DFT results

PET-MAD-S 1.6 (machine-learned potential) run on ScV2N2Cl (P-6m2, no. 187) (remark: without LO-TO splitting) finished: top optical phonon = 523 cm-1
PW91 run on MgCd4S4Se (R3m, no. 160) finished: hole mass (harmonic mean over directions) = 0.403 m_e
GGA-PBEsol run on VTi3Si3Ge (Pm) finished: density = 5.058 g/cm³, mean distance to the nearest neighbour = 2.472 Å, lattice constant a = 4.944 Å, lattice constant b = 3.639 Å, lattice constant c = 6.413 Å, β of the conventional cell = 90.73 °
PBE+D3(BJ) run on NbSnS2Se2 (P-6m2, no. 187) finished: density of states within about 0.2 eV of the Fermi level = 0.490 states/eV per atom
GGA-PBEsol run on scheelite strontium tungstate, ε_biax = -4.5% in the (001) plane, all other strains zero finished: hole mass (harmonic mean over directions) = 2.044 m_e, energy relative to the unstrained cell = 41.90 meV/atom, mean in-plane stress, positive in tension = -11.21 GPa
GGA-PBE run on MgZn3O4 (I-42m), +1.5% biaxial strain in the (001) plane finished: lowest optical phonon at the zone centre (negative if imaginary) = 139.4 cm⁻¹
MACE-MPA-0 (machine-learned potential) run on PtRu3Ge2Si2 (Amm2, no. 38) (remark: without LO-TO splitting) finished: top optical phonon = 275 cm-1
LDA run on MgCd3Te4 (P3m1, no. 156), +3% axial strain along [11-20] at fixed cross-section finished: energy relative to the unstrained cell = 5.371 meV/atom, uniaxial stress, positive in tension = 1.821 GPa